First-principles data

## Sr2Ni4Mg3Zn3 (No. 191)
DFT (r2SCAN) results
formation energy: -0.09 eV/atom

## Mg2Zn3Se5 (No. 44)
SevenNet-0+D3(BJ) (machine-learned potential) results
volume: 24.0 Å³/atom